{"formula": "Al16Ti7TaO40", "sg": "Fmm2", "xc": "r2SCAN", "remark": "the magnetic order is undecided", "magnetic moment per atom [μB/atom]": 0.02}
{"formula": "GdMnAl4", "sg": "Pmma", "xc": "r2SCAN", "magnetic moment per atom [μB/atom]": 0.88}